| formula | symmetry | case | theory | remark | surface energy [J/m2] |
|---|---|---|---|---|---|
| Cu₆ZnGe₂(303̄2) surface | P6̄2m | - | r²SCAN | - | 0.92 |
| MgInGa₂(1 1 0) surface | P4/mmm | - | r²SCAN | - | 0.53 |
| Cu₂CdSnTe₃S(1 0 0) surface | Cm | - | r2SCAN+rVV10 | may be polar | 0.50 |
| BaSrGaTaO6 | F-43m | (110) surface | r²SCAN | - | 1.32 |
| Mn₄AlSi₃(101̄4) surface | R3 | - | r²SCAN | - | 1.90 |
| Hf₂Zr₂CN₃(011̄5) surface | R3̄m | - | r²SCAN | - | 2.02 |
| Cd2PI | I-42d | (102) surface | r2SCAN+rVV10 | - | 0.49 |
| Pd₂Hg(011̄1) surface | P3̄m1 | - | r2SCAN+rVV10 | - | 1.09 |